Simulation summary

[r²SCAN] La₂ReO₅ (lanthanum rhenium oxide) (I4/m), (100) surface plane, 8.9-Å-thick slab: theoretical lowest direct bandgap = 1.153 eV
[rVV10] MnTa₂S₆ (manganese tantalum sulfide) (C2/m): theoretical band gap Eg = 0.00 eV
[PET-MAD-S 1.6+D3(BJ) (machine-learned potential)] CaIn2S4 (I422): heat of formation = -1.24 eV/atom
[r²SCAN+rVV10] α-NbPd₃, Y_Nb, on 1 of 9 sublattice sites: density of states within about 0.4 eV of the Fermi energy = 0.438 states/eV per atom
[PBEsol] RbMg₄Bi₃ intermetallic (P4/mmm), Mgᵢ⁰, 32-atom simulation cell, with respect to the elemental phases (remark: doubtful): E_form = 0.73 eV
[r²SCAN+rVV10] BaSi₄O₉ (P6̄c2), Ni_Si (6-fold site), on 1 of 8 sublattice sites: substitutional energy = 7.12 eV
[PET-MAD-S 1.6 (machine-learned potential)] Sc₁₂ZrIn₃ intermetallic (P4/mmm), Zn_In (site 2 of 2), on 1 of 6 sublattice sites: substitutional energy = 0.99 eV
[r²SCAN+rVV10] CdMnBr₄ (cadmium manganese bromide) (R3̄m): maximum local spin moment = 4.527 μB
[r²SCAN] ordered CuCNSe₀.₇₅S₀.₂₅ (R3m) (remark: doubtful): conduction-band effective mass = 0.56 m_0
[MACE-MPA-0 (machine-learned potential)] ordered Zn₀.₂₅Hg₀.₇₅Se (Cm): heat of formation = -0.32 eV/atom
[PBEsol] Po₂S₃O (Pn3̄m): density of states within about 0.4 eV of the Fermi energy = 0.308 states/eV per atom, maximum zone-centre phonon frequency ω_max of the modelled cell = 302.6 cm-1
[sX-LDA] ordered Si₀.₅Ge₀.₂₅Sn₀.₂₅(100) surface (Ama2), film thickness: 6.0 Å, termination: H: theoretical band gap Eg = 1.57 eV
[r²SCAN] ScFe2SnO6 (R3), neutral Sc interstitial, 40-atom cell, from the pure elements (remark: doubtful: the reference from which the result counts may be unsound): E_form = -1.98 eV
[HSE06] YTaN2O (Pmc21), (110) surface, 9.4 Å film: E_vac − E_VBM = 6.51 eV
[LDA] La₄SbP₂Se (P2/m), C_P (site 1 of 2), on 1 of 8 sublattice sites: density of states within about 0.4 eV of the Fermi energy = 0.270 states/eV per atom
[r²SCANh] aluminum nitride, Br_N, on 1 of 36 sublattice sites: theoretical largest gap near EF = 4.831 eV, theoretical E_LUMO − E_HOMO = 0.246 eV [observed: undoped AlN (2H, P63mc): band gap = 6.2 eV (300 K)]